Computed values

With GFN1-xTB (tight binding), we obtain for WMo₃S₅Se₃ (Cm) ((100) plane strained biaxially by +2.4%, remaining dimensions unchanged) a calculated E_gap of 1.15 eV.
Calculations on CdSe (Fm-3m) with LDA (VWN) yield a calculated E_gap of 0.00 eV. In the lab, CdSe (phase not stated) shows a band gap of 1.74 eV (direct, approximate).
Calculations on Hf₈N₅ (P-4m2) with rSCAN yield a calculated E_gap of 0.00 eV.
With PBE0, we obtain for LuIn2GaO6 (R3) a calculated E_gap of 4.22 eV.